According to PBE, HfGeO₄ (hafnium germanate) (space group Pmmn) has a density of 7.084 g/cm³, a mean distance to the nearest neighbour of 1.933 Å, a lattice constant a of 3.135 Å, a lattice constant b of 3.772 Å, a lattice constant c of 12.49 Å and a mean distance from the Ge site to its 4 nearest neighbours of 1.919 Å. At the r2SCAN level, Au₃KS₂ (space group C2/m) (uniaxial [001] strain of +2.25%) (remark: doubtful) shows a hole mass (harmonic mean over directions) of 0.350 m_e. According to LAK, HfPtGe (space group P-62m) (at 2 GPa) has a density of states within about 0.2 eV of the Fermi level of 0.285 states/eV per atom. According to PBEsol, TaCo₂Ti (space group P4/mmm) (+3.6% [001]/[110] shear strain) has a net moment of 0.00 μB/atom.